First-principles data

Crystal	Case	Method	Remark	Result
substitutional F at the O site in amorphous InGaZnO4 quenched at 270 K/ps	O site with bonds of 1.83 Å to Ga, 2.02 Å to Zn, and 2.14 and 2.21 Å to In before substitution	HSE06 (relaxed in HSE06)	a learned potential made the glass; not checked against measurements; one site in one model	energy change on filling the oxygen vacancy from ½F2 (charge 0 before and +1 after, Fermi level at the conduction band edge, negative if favourable) -4.08 eV; energy change on filling the oxygen vacancy from ½F2 (charge +2 before and +1 after, Fermi level at the conduction band edge, negative if favourable) -4.51 eV
gallium nitride	Ge on the Ga site paired with H at an interstitial site, overall spin moment 1 μB when the defect charge is +1, 0 μB when it is 0, metastable arrangement when it is +1	HSE06 hybrid DFT	one charge is never the lowest (negative U); the pair isn't bound at some charges	ΔQ (+1/0) 2.25 amu^½ Å; maximum displacement of any atom between the q = +1 and q = 0 geometries 0.30 Å
aqueous-phase [Ce(HSO4)(H2O)7]2+	square antiprismatic, doublet, ligand bound by 1 sulfuryl O, protonated at sulfuryl O; ligand, in any protonation state: sulfate	ωB97M-V/SMD//B3LYP-D4 with 12 explicit outer waters	-	sum of IAO charges on the outer-shell water molecules 0.64 e
the gas-phase dissociative electron attachment e⁻ + SnHMe → SnMe + H⁻	-	PBE0-D3(BJ)//ωB97X-D3(BJ)	not checked against measurements	minimum energy thermochemically required for the reaction at 0 K 1.91 eV
polar o-phase (Pca21) HfO2 (001) film with 6 layers of metal ions and vacuum on both sides	spontaneous polarization along c, positive termination takes up 1 OH⁻ and negative termination 1 H⁺, both per 26 Å²	one-shot HSE06 on r2SCAN+rVV10 orbitals and geometries	not checked against measurements; sensitive to the arrangement of H; the k-mesh can miss a band edge	E_vac − E_CBM(bulk) at the positive polar face 1.41 eV; EA (bulk band edge, negative polar face) 1.31 eV
Re substituting for W adjacent to V_Se in free-standing monolayer 2H-WSe2	-	r2SCAN+rVV10	such values missed their lab check	(1+/0) thermodynamic transition level above the valence band edge 0.28 eV; (1+/0) thermodynamic transition level below the conduction band edge 1.42 eV; vacuum-referenced (+1/0) charge transition level -5.06 eV; (0/1-) thermodynamic transition level above the valence band edge 1.40 eV; (0/1-) thermodynamic transition level below the conduction band edge 0.30 eV; vacuum-referenced (0/-1) charge transition level -3.95 eV
formation of HCO* and OH* from HCOOH* on molybdenum (110) precovered with CH2CHCH2 at an areal density of 2.7 × 10¹⁴ cm⁻²	supercell area of 1.12 nm²	rev-vdW-DF2	-	d(C–O) at the transition state for the bond being cleaved 1.75 Å; magnitude of the imaginary vibrational wavenumber at the saddle point, slab kept rigid 361 cm-1; transition-state net Bader charge of the adsorbate -1.20 e
reaction TiCpCl3(g) + 21/2 SiH2Cl2(g) → TiSi2(s) + CpH(g) + 7 SiHCl3(g) + 3/2 SiCl2(g) + 13/2 H2(g)	-	r2SCAN+rVV10//rev-vdW-DF2	this method missed its lab check, putting depositions too far uphill	E_elec(products) − E_elec(reactants) 3.00 eV; ΔG_rxn (200 °C, each gas at 1 bar) 0.57 eV; ΔG_rxn (300 °C, each gas at 1 bar) 0.13 eV; ΔG_rxn (400 °C, each gas at 1 bar) -0.32 eV
OH-terminated amorphous SiO2 (4.1 OH nm⁻²)	reaction O-H* + SiH3(nBu) → O-SiH2(nBu)* + H2 (SiH3(nBu) = butylsilane), 1.45 nm² slab cell, gas phase at 10 Pa	transition-state theory on HSE06-D3(BJ)//r2SCAN+rVV10	not checked against measurements; one patch of a glass that a learned potential made; the slab has a lower form	common logarithm of k_des in s⁻¹ for the volatile product at 250 °C 12.2
amorphous Si3N4, surface groups: 4.3 NH2/nm² + 4.3 NH/nm²	reaction N-H* + Ta(NtBu)(NMe2)3 → N-Ta(NtBu)(NMe2)2* + HNMe2 (Ta(NtBu)(NMe2)3 = (tert-butylimido)tris(dimethylamido)tantalum), surface cell area 1.16 nm²	r2SCAN+rVV10	crowded by its periodic images; one patch of a glass that a learned potential made; the slab has a lower form	dTS(H–N) of the bond formed in the reaction 1.37 Å; dTS(Ta–N) of the bond formed in the reaction 2.34 Å; dTS(N–H) of the bond cleaved in the reaction 1.25 Å; dTS(Ta–N) of the bond cleaved in the reaction 2.20 Å; lower bound on the imaginary frequency of the transition state 1059 cm-1; ZPE contribution to the energy of the transition state measured from the separated reactants -0.04 eV
H-free amorphous silicon oxycarbide with 9 at.% C (Si42C10O64 model)	reaction Si-C + H2 → Si-H + H-C of one molecule with one Si-C bond, one 2.05 Å bond chosen for a low-energy saddle point, first shell 2 O + 2 C around the attacked Si and 4 Si around the leaving C, whose remaining bonds make angles of 100°, 101° and 113° with that bond	r2SCAN+rVV10	barely checked against measurements; the glass is a bond-switching model; other bonds change too; probably about 0.2 eV too low, to judge by coupled cluster on molecules	reaction barrier measured from the free molecule and the empty glass 1.45 eV; energy barrier relative to the most stable pre-reaction complex at the bond 1.56 eV
Si(110), with one H on each top Si atom	etch step (*Si)(*SiH)2SiF + HF(g) + H2O(g) → (*SiH)2SiF2 + *SiH + H2O(g) (HF breaking the Si-Si back bond, with H2O as the proton's relay), 1.25 nm² cell	RPBE//r2SCAN+rVV10	r2SCAN+rVV10 missed its lab check on barriers; a higher saddle may lie on the way; the saddle covers only part of the step	activation energy from the adsorbed state 1.94 eV; energy of the transition state with respect to the infinitely separated reactants 1.57 eV; reverse activation energy relative to the adsorbed products 2.23 eV
aqueous oxidation of the Si-Si bond of SiH3-SiH3 (a cluster model of silicon) by peracetic acid with HF	3 additional explicit water molecules, 1 M preassociated etchant, single-step oxidation	LC-ωPBE-D3(BJ)/SMD//B3LYP-D4	this method missed its lab check	Gibbs free energy barrier at 25 °C (largest rise from the reactants or any preceding minimum) 135.1 kJ mol⁻¹; decadic logarithm of the Eyring–Polanyi rate per bond in s⁻¹ at 25 °C with the pre-formed etchant complex at 1 mol dm⁻³ -10.9
the aqueous cleavage of the Si-F bond of Si(SiH3)3-F (a cluster model of silicon after a halogen's etch) by OH⁻	6 further explicit waters, etchant at 1 mol/L, associative path	PBE0-D3(BJ)/SMD//B3LYP-D4	this method missed its lab check; rough, as its top isn't a saddle	Gibbs free energy barrier at 25 °C (largest rise from the reactants or any preceding minimum) 26.4 kJ mol⁻¹; common logarithm of the transition-state theory (TST) rate per bond per second in 1 molar etchant at 25 °C 8.2
tetragonal rutile tin dioxide	Si on the Sn site, neutral charge state, defect density 1×10²⁰ cm⁻³	PBEsol (partly with r2SCAN force constants) + T-matrix and Boltzmann transport	the same calculation in r2SCAN missed its lab check	mean inverse phonon lifetime at 1.5 THz from defect-induced force-constant changes alone 0.50 ns⁻¹; mean inverse phonon lifetime at 2 THz from defect-induced force-constant changes alone 1.6 ns⁻¹; mean inverse phonon lifetime at 3 THz from defect-induced force-constant changes alone 19 ns⁻¹; mean inverse phonon lifetime at 4 THz from defect-induced force-constant changes alone 46 ns⁻¹; mean inverse phonon lifetime at 6 THz from defect-induced force-constant changes alone 43 ns⁻¹; mean inverse phonon lifetime at 8 THz from defect-induced force-constant changes alone 120 ns⁻¹
the reaction Ir(MeCp)(chd)(g) + 63/2 N2O(g) → Ir(s) + 12 CO2(g) + 63/2 N2(g) + 15/2 H2O(g)	chd: 1,3-cyclohexadiene	CCSD(T) with measured sublimation enthalpies	-	heat of reaction at 298 K (ΔH) -97.88 eV
amorphous ZrO2	one H2O molecule, at one cell's lowest site, centred 2.34 Å from the nearest atom of the undisturbed glass, closest contact H to O 1.57 Å	PBE0-D3(BJ) on r2SCAN+rVV10 geometries	not checked against measurements; a learned potential made the glass; for the intact gas, which may also react with the glass	solution energy E_sol (gas-phase reference, negative = bound) -0.89 eV
non-crystalline In–Ga–Zn oxide with [In]:[Ga]:[Zn] = 2:3:1	O atom (bonded to 2 Ga and 1 Zn at 1.84 to 1.94 Å), defect-free, melt-quenched sample 1	LAK on r2SCAN geometries	such values missed their lab check; a learned potential made the glass	¹⁷O NMR quadrupolar coupling parameter C_Q 4.20 MHz
W (110), bare	MoCl5 adsorbed on a full inhibitor layer of trimethoxy(phenyl)silane (bound by SiPh(OMe)3 → SiC9H13O3* + ½ H2; 1.3 per nm²), surface cell area 1.48 nm²	r2SCAN+rVV10	not checked against measurements	adsorption energy for molecular (undissociated) adsorption, negative if favourable -3.80 eV
the reaction cyclo[CH(O)CHCHCHCHCH]* → C6H6* + O* on Ru(10-11)	-	rev-vdW-DF2	-	d(O–C) at the transition state for the bond being cleaved 1.94 Å; magnitude of the imaginary vibrational wavenumber at the saddle point, slab kept rigid 400 cm-1; transition-state net Bader charge of the adsorbate -1.06 e; ZPVE correction to the forward barrier height -0.07 eV
otherwise H-terminated 4H-SiC(0001) with bilayer steps	reaction SiCl4(g) → SiCl3* + Cl* (dissociative adsorption; SiCl3 goes to the C atom and Cl to the Si atom) at an atom of a step's edge and the lower terrace's nearest (bare C and bare Si), 2.62 nm² supercell	transition-state theory on RPBE//r2SCAN+rVV10	r2SCAN+rVV10 missed its lab check on barriers	log10 of the rate in s⁻¹ per unoccupied site for gas-phase reactant at 1 Torr crossing the barrier at 1100 °C -2.4; log10 of the rate in s⁻¹ per unoccupied site for gas-phase reactant at 1 Torr crossing the barrier at 1350 °C -1.7; log10 of the rate in s⁻¹ per unoccupied site for gas-phase reactant at 1 Torr crossing the barrier at 1600 °C -1.2
Si surface vacancy on MnP-structured IrSi(010) with mixed Ir–Si termination	bulk-truncated surface	PBEsol + transition-state theory with r2SCAN vibrations	the same calculation in r2SCAN missed its lab check on pure metals' adatoms; the perfect crystal would probably distort at 0 K; a lower path may exist; this ideal face wouldn't be stable in equilibrium; the crystal distorts easily, so it may depend on the cell; may not be converged with the cell's size	log10 of the surface diffusion coefficient for mass transport times layer thickness, δD_s in cm³/s, at 100 °C along [100] for the stoichiometric crystal -36.3; log10 of the surface diffusion coefficient for mass transport times layer thickness, δD_s in cm³/s, at 300 °C along [100] for the stoichiometric crystal -26.8; log10 of the surface diffusion coefficient for mass transport times layer thickness, δD_s in cm³/s, at 400 °C along [100] for the stoichiometric crystal -24.1
non-crystalline In–Ga–Zn oxide with [In]:[Ga]:[Zn] = 1:1:2	O atom (bonded to 1 In, 1 Ga and 2 Zn; 3.45 Å from the defect) at interstitial H (charge -1; as a hydroxyl; nearest metals Zn at 2.4 Å, Zn at 2.5 Å, In at 2.7 Å, Zn at 2.8 Å and Zn at 3.3 Å)	HSE06 on r2SCAN geometries	such values missed their lab check; a learned potential made the glass; metals trap two of the electrons, and in HSE06 such forms are almost never as stable as charge +1; includes a lasting rearrangement of the glass	¹⁷O NMR quadrupolar coupling parameter C_Q 2.98 MHz
gaseous Zr(OH)2	name: dihydroxozirconium	CCSD(T)//ωB97X-D3(BJ)	not checked against measurements; a ground state's spin is unsure	adiabatic ionisation energy 6.15 eV; E(neutral) − E(anion) with both at the neutral equilibrium geometry 0.64 eV; adiabatic electron affinity Eea 0.73 eV